DFT results

We ran r2SCAN on r2SCAN+rVV10 geometries on an N atom (bonded to 2 C and Mo; 1.8 Å above the adsorbate-free surface's top heavy atom) of intact adsorbed Mo(NMe2)4 on non-crystalline Si₃N₄ functionalized with NH₂ at 4.3 groups/nm² and NH at 4.3 groups/nm² (coverage 0.86 × 10¹⁴ cm⁻²) (remark: one small patch, and a learned potential made the glass; the surface is metastable, as it has a lower form; partly dissociated, with a bond stretched by over 18%; a bond of the surface opens) and found that its Bader atomic charge q(N) in the electronic ground state is -1.21 e, its QTAIM charge of N in the presence of the core hole, including the hole's charge is -1.17 e and its change in adsorbate Bader electron population from the ground state to the core-hole state (overestimates electron transfer) is 0.13.